crystal	symmetry	theory	result
ZrPtS2Se2	#6	MACE-MPA-0+D3(BJ) (machine-learned potential)	Voigt–Reuss–Hill shear modulus 21.31 GPa; isotropic Young's modulus in the Voigt–Reuss–Hill (VRH) scheme 55.82 GPa; Voigt-Reuss-Hill Poisson ratio ν_VRH 0.310
InGa2Sb3	#119	PET-OMat-S (machine-learned potential)	Voigt–Reuss–Hill shear modulus 22.63 GPa; isotropic Young's modulus in the Voigt–Reuss–Hill (VRH) scheme 57.15 GPa; elastic constant C11 73.35 GPa; elastic constant C12 15.74 GPa; elastic constant C13 30.67 GPa; elastic constant C33 60.53 GPa
TiNbGe4	#22	PET-OMAD-S (machine-learned potential)	Voigt–Reuss–Hill shear modulus 94.52 GPa; isotropic Young's modulus in the Voigt–Reuss–Hill (VRH) scheme 228.6 GPa
Bi2Sb2SeTe5	#160	PET-OMAD-S+D3(BJ) (machine-learned potential)	Voigt–Reuss–Hill shear modulus 19.98 GPa; isotropic Young's modulus in the Voigt–Reuss–Hill (VRH) scheme 52.30 GPa; elastic constant C11 70.58 GPa; elastic constant C12 24.42 GPa; elastic constant C13 39.34 GPa; elastic constant C33 63.50 GPa
NiAg2Al5	#25	MACE-MPA-0 (machine-learned potential)	Voigt–Reuss–Hill shear modulus 27.68 GPa; isotropic Young's modulus in the Voigt–Reuss–Hill (VRH) scheme 75.54 GPa
GaAl5PAs5	Pm	PET-OMat-S (machine-learned potential)	Voigt–Reuss–Hill shear modulus 40.40 GPa; isotropic Young's modulus in the Voigt–Reuss–Hill (VRH) scheme 101.3 GPa
AlGa2B3P6	Cm	PET-MAD-S 1.6+D3(BJ) (machine-learned potential)	Voigt–Reuss–Hill shear modulus 79.89 GPa; isotropic Young's modulus in the Voigt–Reuss–Hill (VRH) scheme 192.6 GPa; highest Γ-point phonon frequency of the simulation cell 724.0 cm-1; mixing enthalpy with respect to R3m GaBP2 and R3m AlBP2 -0.036 meV atom⁻¹; Voigt-Reuss-Hill Poisson ratio ν_VRH 0.205; empirically predicted hardness HV 12.06 GPa
LaSi2NbO8	I-4m2	DFT-PBEsol	Voigt–Reuss–Hill shear modulus 66.75 GPa; isotropic Young's modulus in the Voigt–Reuss–Hill (VRH) scheme 178.5 GPa; elastic constant C11 330.6 GPa; elastic constant C12 51.08 GPa; elastic constant C13 122.5 GPa
In2PAs	#115	SevenNet-0 (machine-learned potential)	Voigt–Reuss–Hill shear modulus 22.10 GPa; isotropic Young's modulus in the Voigt–Reuss–Hill (VRH) scheme 57.81 GPa; elastic constant C11 85.06 GPa; elastic constant C12 32.13 GPa; elastic constant C13 37.58 GPa; elastic constant C33 68.31 GPa
TiV3CoPd3Si4	#6	SevenNet-l3i5 (machine-learned potential)	Voigt–Reuss–Hill shear modulus 56.45 GPa; isotropic Young's modulus in the Voigt–Reuss–Hill (VRH) scheme 153.5 GPa; highest Γ-point phonon frequency of the simulation cell 413.1 cm-1; mixing enthalpy with respect to Pm TiV3Co4Si4 and Pm TiV3Pd4Si4 16.73 meV atom⁻¹; Voigt-Reuss-Hill Poisson ratio ν_VRH 0.360; polycrystalline longitudinal sound velocity 6.112 km s⁻¹
Al2In2PAs3	#25	PET-OMAD-S (machine-learned potential)	Voigt–Reuss–Hill shear modulus 29.59 GPa; isotropic Young's modulus in the Voigt–Reuss–Hill (VRH) scheme 76.80 GPa; mixing enthalpy with respect to Pmm2 In4PAs3 and Pmm2 Al4PAs3 11.92 meV atom⁻¹; Voigt-Reuss-Hill Poisson ratio ν_VRH 0.298; empirically predicted hardness HV 4.468 GPa; polycrystalline longitudinal sound velocity 4.762 km s⁻¹
GeSi11	P-4m2	PET-OMat-S (machine-learned potential)	Voigt–Reuss–Hill shear modulus 59.08 GPa; isotropic Young's modulus in the Voigt–Reuss–Hill (VRH) scheme 143.8 GPa; elastic constant C11 172.7 GPa; elastic constant C12 27.54 GPa; elastic constant C13 54.33 GPa; elastic constant C33 144.0 GPa
Na2TaNbS6	R3	PET-OMat-S (machine-learned potential)	Voigt–Reuss–Hill shear modulus 13.82 GPa; isotropic Young's modulus in the Voigt–Reuss–Hill (VRH) scheme 36.68 GPa; elastic constant C11 75.99 GPa; elastic constant C12 36.59 GPa; elastic constant C13 20.03 GPa; elastic constant C33 38.74 GPa
Hg4SeTe2S	Pm	Stillinger-Weber (force field)	Voigt–Reuss–Hill shear modulus 16.94 GPa; isotropic Young's modulus in the Voigt–Reuss–Hill (VRH) scheme 45.61 GPa; highest Γ-point phonon frequency of the simulation cell 328.2 cm-1; mixing enthalpy with respect to Pmm2 Hg4SeTe3 and Pmm2 Hg4SeS3 9.970 meV atom⁻¹; Voigt-Reuss-Hill Poisson ratio ν_VRH 0.346; polycrystalline longitudinal sound velocity 2.982 km s⁻¹
Ba2Ca2Li3MgZn4	#6	SevenNet-0 (machine-learned potential)	Voigt–Reuss–Hill shear modulus 6.98 GPa; isotropic Young's modulus in the Voigt–Reuss–Hill (VRH) scheme 18.87 GPa; highest Γ-point phonon frequency of the simulation cell 292.8 cm-1; mixing enthalpy with respect to Amm2 BaCaMg2Zn2 and Amm2 BaCaLi2Zn2 -3.263 meV atom⁻¹
BiTaNbGe2Sb	#44	PET-OMat-S (machine-learned potential)	Voigt–Reuss–Hill shear modulus 68.41 GPa; isotropic Young's modulus in the Voigt–Reuss–Hill (VRH) scheme 172.1 GPa; highest Γ-point phonon frequency of the simulation cell 238.8 cm-1; mixing enthalpy with respect to P4mm BiNb2Ge2Sb and P4mm BiTa2Ge2Sb -0.967 meV atom⁻¹; Voigt-Reuss-Hill Poisson ratio ν_VRH 0.258; polycrystalline longitudinal sound velocity 4.511 km s⁻¹